Within r2SCAN+rVV10, one CO molecule in a-SiO2 after densification (at one cell's limiting aperture, a ring window of 9 Si and 9 O atoms, centered 2.12 Å from the closest atom of the undeformed glass, nearest contact C–O 2.38 Å) (remark: the glass is a bond-switching model) is found to have a jump distance of 3.5 angstrom, a largest net host-atom displacement for the hop across the barrier of 0.5 angstrom, an energy barrier for that single jump from its higher-energy side at coarser settings of 0.18 eV and a single-hop migration barrier from the deeper site (coarser settings) of 1.06 eV.

the saddle point for the gas-phase AlH(CH3)2 + N2H4 → AlH(NH2NH)(CH3) + CH4 protonolysis reaction (singlet PES) was studied in ωB97X-D3(BJ), where its bond-forming H···C distance equals 1.42 angstrom and its Mayer bond index for the forming H-C bond equals 0.45.

the reaction Ti(N(CH3)2)3(Cp)* → Ti(cyclo[CCHCHCHCH])(N(CH3)2)3* + H* on N/Ti-terminated TiN(100) was studied in r2SCAN+rVV10//rev-vdW-DF2 (remark: the same calculation in rev-vdW-DF2 missed its lab check), where its energy barrier for the surface reaction from the adsorbed initial state equals 0.60 eV and its apparent activation energy relative to the gas-phase reactant equals -0.53 eV.

Within r2SCAN+rVV10, trimethyl(pyrrolidino)silane adsorbed on bare α-MoO3(010) (molecular adsorbate, areal density 0.77 nm⁻²) (remark: the gap nearly closes, so it's sensitive to the cell and method; at best metastable, as a reacted form is lower in r2SCAN+rVV10) is found to have a net Bader charge of the adsorbate of 0.58 e, a VL shift upon adsorption of -1.71 eV and a modulus of the adsorbate's Hirshfeld-projected spin magnetic moment of 0.56 μB.

Within transition-state theory on optB88-vdW//r2SCAN+rVV10, the reaction O-H* + WCl5 → O-WCl4* + HCl at a full inhibitor layer of (dimethylamino)trimethylsilane (bound by SiMe3(NMe2) + H* → SiC3H9* + C2H7N; 2.7 per nm²), less one molecule per cell, on amorphous Al2O3 with 7.2 OH per nm² (1.11 nm² cell, gas at 10 Pa) (remark: not checked against measurements; an unconfirmed saddle; one patch of a glass that a learned potential made; the slab has a lower form; with estimated vibrations) is found to have an Arrhenius parameter E_a for the rate constant from the adsorbed state at 400 °C of 0.16 eV, a log10(k/s⁻¹) from the adsorbed state at 400 °C of 12.7, a base-10 logarithm of the reverse rate coefficient in s⁻¹ at 400 °C of 9.2 and a log10 of the reactive sticking probability at 400 °C of 0.0.

CH3 adlayer on the Al-terminated Al3Ti (110) facet (supercell area of 1.4 nm²) was studied in RPBE//rev-vdW-DF2 (remark: not checked against measurements; at best metastable in rev-vdW-DF2), where its average adsorption energy per adsorbate at a coverage of 7.1 nm⁻² (negative if bound) equals -1.45 eV, its average adsorption energy per adsorbate at a coverage of 8.6 nm⁻² (negative if bound) equals -1.31 eV and its average adsorption energy per adsorbate at a coverage of 10.0 nm⁻² (negative if bound) equals -1.17 eV.

An O atom (bonded to 1 In and 3 Zn; 2.48 Å from the defect) at an O vacancy holding one H (charge -1; as H on metal; the missing O was bonded to 1 In and 3 Zn; nearest metals Zn at 1.9 Å, Zn at 2.0 Å, Zn at 2.1 Å, In at 2.1 Å and Zn at 3.0 Å) in non-crystalline In-Zn oxide of metal composition In:Zn = 1:3 was studied in r2SCAN (remark: such values missed their lab check; a learned potential made the glass; it may ionize in a larger cell; metals trap two of the electrons, and in HSE06 such forms are almost never as stable as charge +1), where its C_Q (e²qQ/h) of ¹⁷O equals 2.18 MHz and its electric field gradient asymmetry parameter equals 0.67.

Within r2SCAN, a substitutional Si impurity at the Ga site in indium gallium zinc oxide (ZnInGaO4) [R3m] (ordered structure, +1 charge state) is found to have an off-centre shift of silicon relative to the lattice site of 0.03 angstrom.

A complex of a substitutional P impurity at the Si site and a N vacancy in β-silicon nitride (charge -3, spin 1/2, on the N site with 3 Si at a mean 1.74 Å, about Cs symmetry, nucleus: P with 2 Si at 2.16 Å, part of the defect and with the most spin) was studied in HSE06 (remark: its atoms moved far from the named sites; the isotropic part lacks core polarization), where its ³¹P HFC A_xx (principal value of smallest magnitude) equals 894 MHz, its ³¹P principal hyperfine coupling constant (intermediate in magnitude) equals 901 MHz and its ³¹P HFC A_zz (principal value of largest magnitude) equals 1486 MHz.

Within HSE06, a Ni interstitial defect in B20 ruthenium monosilicide (remark: a lower state may be missing; a further charge may be stable; this method missed its lab check) is found to have a highest stable defect charge state of 0.00 e.

Within r2SCAN (VASP), Te on Ag's site at the intrinsic stacking fault on (111) in Ag [Fm-3m] (remark: not checked against measurements) is found to have a ΔE_seg (site adjacent to the fault plane, nearest position, negative = segregation favored) of -0.066 eV.

Within RPBE, off-center Cl on Hf's site in AlHf [Cmcm] (remark: not checked against measurements) is found to have an E_f − E_f,min for Cl sites, Hf-rich limit bounded by zero native defect formation energy of 2.41 eV, an E_f − E_f,min for Cl sites, Al-rich limit bounded by zero native defect formation energy of 0.06 eV and a formation energy relative to the most stable Cl site, at the midpoint of the chemical potential range of 1.23 eV.

Within r2SCAN+rVV10, MoO2Cl2 adsorbed on a full inhibitor layer of trimethoxy(propyl)silane (bound by Si(nPr)(OMe)3 → SiC6H15O3* + ½ H2; 1.8 per nm²) on bare Pt(111) (1.67 nm² cell) (remark: not checked against measurements) is found to have a molecular adsorption energy (negative if bound) of -0.59 eV.

silicon carbide (SiC) [P6_3mc] (polytype 4H, unconfined compression, loading axis [2-1-10]) was studied in r2SCAN, where its true stress in compression at 0.8% strain equals 4.11 GPa, its true stress in compression at 2% strain equals 10.6 GPa, its true stress in compression at 4% strain equals 22.2 GPa, its true stress in compression at 6% strain equals 35.2 GPa, its true stress in compression at 8% strain equals 49.5 GPa and its true stress in compression at 10% strain equals 65.6 GPa.

the reaction SiBrN(CH3)2* → SiN(CH3)2* + Br* on Si-terminated TiSi(210) (axes b < c < a) was studied in harmonic transition-state theory on RPBE//rev-vdW-DF2, where its log10 of the forward rate constant in s⁻¹ at 200 °C equals 11.9, its log10 of the forward rate constant in s⁻¹ at 300 °C equals 12.1, its log10 of the forward rate constant in s⁻¹ at 400 °C equals 12.2 and its log10 of the reverse reaction rate per site in s⁻¹ at unit coverages and 300 °C equals 11.0.

Within rev-vdW-DF2, a bilayer of GaSe-type In2SSe (Se-In-In-S from the bottom) on InSe in AbbA BccB stacking (atomic planes listed from the bottom, A/B/C for anions, layers strained to share one in-plane unit cell) (remark: not checked against measurements) is found to have a theoretical band-gap energy of 1.00 eV.

Mg/Hf co-substituted wurtzite AlN with cation-site fractions of 8.33% Mg and 8.33% Hf ((0001) film, ε_xx = ε_yy = -2%, single SQS cell (Al40Mg4Hf4N48)) was studied in LDA (remark: the same calculation in r2SCAN+rVV10 missed its lab check), where its thickness coupling coefficient kt² equals 7.4 %.

Within rev-vdW-DF2, CH3C(O)O_ads on iridium (211) is found to have a net Bader charge of the adsorbate of -0.47 e, an adsorption-induced work function shift Δφ for a surface area of 1.09 nm² per adsorbate of -0.75 eV and a highest harmonic vibrational frequency of the adsorbate of 3076 cm^-1.

HfO2:Al,Y (P21/c monoclinic), Al on 6.25% and Y on 6.25% of cation sites, compensating vacancies on 3.12% of O sites (fully relaxed, single Hf28Al2Y2O62 SQS) was studied in r2SCAN+rVV10, where its cell angle beta equals 99.4 deg and its unit-cell volume per cation site equals 34.38 Å3.

Within LAK + Boltzmann transport with a constant mean free path, BiY2O2 [I4/mmm] (at the r2SCAN equilibrium geometry) (remark: not checked against measurements) is found to have an orbital MR (B ⊥ I, Bλ = 100 T nm, three-axis average) of 0.52 %, an orbital MR (B ⊥ I, Bλ = 1000 T nm, three-axis average) of 21 %, a longitudinal orbital MR (three-axis average, field × mean free path = 100 T nm) of 0.18 % and a longitudinal orbital MR (three-axis average, field × mean free path = 1000 T nm) of 4.9 %.

gaseous IrClBr3 (name: tribromochloroiridium) was studied in B2GP-PLYP-D3(BJ)//ωB97X-D3(BJ) (remark: not checked against measurements; a ground state's spin is unsure), where its vertical ionisation energy (VIE) equals 8.83 eV, its adiabatic ionization potential equals 8.61 eV, its EA_v equals 3.34 eV and its AEA equals 4.22 eV.

Within scalar-relativistic ωB97M-V, a pair of neutral Zr and Mo atoms in vacuum (different orbitals for different spins, lowest state found) (remark: unlike r2SCAN's) is found to have a net number of unpaired electrons at 0.4 Å of 2.

Within PBEsol, Rh3Pb2Se2 [R-3m] (r2SCAN structure) is found to have a ballistic conductance per unit area across the (0001) plane of 0.276 ×10¹⁵ S/m², a ballistic conductance per unit area across the (10-10) plane of 0.331 ×10¹⁵ S/m², a ballistic conductance per unit area across the (11-20) plane of 0.328 ×10¹⁵ S/m² and a ballistic conductance per unit area across the (10-11) plane of 0.330 ×10¹⁵ S/m².

Within r2SCAN ΔSCF, an O atom (bonded to 4 Ti at 2.00 to 2.31 Å; 0.3 Å from the defect's centre; 0.3 Å into the electrode from the electrode's outer plane) at an N vacancy (in the electrode's outer plane) in a stack of monoclinic HfO2(010) between TiN(001) electrodes with 7.5 more O per nm² (remark: atoms' shifts narrowly missed their lab check; one small model of the interface; includes a wider rearrangement of the stack; atoms move off their sites) is found to have a Fermi-level-referenced O 1s binding energy (calibrated with one measured line) of 530.21 eV.